DFT results

rVV10 gives tin incorporated on the selenium sublattice (Sn_Se) (site 4 of 4) in 6R-TaSe₂ (6.25% Sn doping) (remark: doubtful: the cells may differ in a second way, such as a distortion that only some of them made, so their differences needn't come from the stated change) a DOS within ~0.4 eV of EF of 0.589 states/eV per atom.

DFT (LDA) gives barium incorporated on the cesium sublattice (Ba_Cs) in CsCl₂ in No. 139 (substituted fraction x = 1/10) a theoretical gap between the highest occupied and lowest unoccupied levels of 0.649 eV.

GFN1-xTB (tight binding) gives NbMoS₂Se₂ in No. 187 (remark: doubtful: it relaxed to a cell whose proportions differ from the given one's by over 8%) a DOS within ~0.4 eV of EF of 0.636 states/eV per atom.

SOGGA gives a neutral Co interstitial in Ba3Co4Ge4 in I-43m (33-atom cell, from the pure elements) (remark: doubtful: it includes the strain energy of another functional's geometry) a defect formation energy of 2.08 eV.

HSEsol predicts that the ordered In₀.₈Al₀.₂P (100) surface in No. 119 (6.1 Å thick layer) (remark: doubtful: it includes the strain energy of another functional's geometry) has a surface energy of 0.86 J/m2.

optB88-vdW gives a neutral vacancy on the barium sublattice (V_Ba) (next to 3 Ge and 1 Si) in ordered Ba₂Si₀.₅Ge₀.₅ in No. 166 (supercell size: 24 atoms) a theoretical gap between the highest occupied and lowest unoccupied levels of 0.000 eV.

hybrid DFT (HSE06) predicts that Zr6PdSn2 in P31m has a DOS within ~0.4 eV of EF of 0.685 states/eV per atom.

MACE-MPA-0 (machine-learned potential) gives neutral silicon on the carbon site (Si_C) (next to 4 Si) in TiSi₂C₃ in No. 156 (54-site supercell, all Δμ = 0 relative to the elemental phases) a defect formation energy of 1.53 eV.